Within HSE06 on r2SCAN+rVV10 geometries, the (31-40)-plane 180° domain wall of wz-BN (IDB* inversion domain boundary, kinks every 3½ unit cells, wall step by motion of these kinks) (remark: not checked against measurements; small changes of the gap are unreliable) is found to have a calculated E_gap (of a single domain, on the supercell's k-mesh) of 6.62 eV, a calculated E_gap (with the walls, on the supercell's k-mesh) of 6.57 eV, a VBM energy measured from the VBM of a single domain of -0.01 eV and a CBO relative to a single domain of -0.06 eV.
the reaction Ir(cod)* → Ir(cyclo[CCH2CH2CHCHCH2CH2CH])* + H* on Si-terminated IrSi(011) (axes b < a < c) (cod: 1,5-cyclooctadiene) was studied in r2SCAN+rVV10//rev-vdW-DF2 (remark: this method puts whole depositions too far uphill), where its ΔE_rxn (species adsorbed separately) equals 0.05 eV.
the reaction 3 Rh(acac)3(g) + 8 SiH2I2(g) → Rh3Si4(s) + 4 SiI4(g) + 9 CH3CCH(g) + 9 CH2CO(g) + 7/2 H2(g) + 9 H2O(g) (acac: acetylacetonate) was studied in ωB97M-V with measured sublimation enthalpies and rev-vdW-DF2's formation energy of the solid (remark: this method missed its lab check), where its heat of reaction at 298 K (ΔH) equals 18.03 eV.
the aqueous cleavage of the Si-O bond of SiF3-OAs(OH)2 (a cluster model of arsenic-doped oxide) by H3PO4 (3 further explicit waters, etchant at 1 mol/L, associative path) was studied in ωB97M-V/SMD//B3LYP-D4 (remark: this method missed its lab check; in ωB97M-V/SMD it lies below a neighboring minimum, so is no barrier from that side; a structure keeps a stray imaginary mode), where its ΔG(TS3, H transfer) vs. separated reactants at 25 °C equals 23.3 kJ mol⁻¹.
the gas-phase addition of HCHO to MoO2Br2 to form Mo(HCOO)(OH)Br2 was studied in ωB97X-D3(BJ), where its Hirshfeld partial charge on Mo in the reaction product equals 0.68 e and its Hirshfeld partial charge on C in the reaction product equals 0.20 e.
Within r2SCAN, the Σ75 (7-51)[11-2] symmetric tilt grain boundary in rock-salt MgO (remark: from thin grains and few k-points, so it can be tenths of an eV off; the two grains' band edges are offset, which narrows the gap) is found to have a highest occupied state energy referenced to the bulk valence-band maximum of 0.33 eV and a lowest empty level relative to the bottom of the bulk conduction band of -0.95 eV.
the gas-phase dissociative electron attachment e⁻ + Sn(OH)(dmamp) → Sn(OH)⁻ + dmamp (dmamp: 1-dimethylamino-2-methyl-2-propoxo) was studied in PBE0-D3(BJ)//ωB97X-D3(BJ) (remark: not checked against measurements), where its thermodynamic energy threshold E_thr at 0 K equals 3.06 eV.
the aqueous cleavage of the Sc-N bond of Sc(OH)2(H2O)-NHSc(OH)2(H2O) (a cluster model of ScN) by H2O2 (keeping its O-O bond) (microsolvated by 3 additional H2O, etchant at 1 M, associative route (new group binds the metal first), not the lowest identified) was studied in ωB97M-V/C-PCM//B3LYP-D4 (remark: this method missed its lab check; the metal has fewer neighbors than in many solids, so may react far more easily than its film; the metal may hold too few waters; ωB97M-V's barriers on metals are below measured ones; forms with a further bridge, which can be much lower, were left out), where its effective activation Gibbs energy at 25 °C (maximum rise above the lowest preceding minimum, reactants included) equals 73.3 kJ mol⁻¹.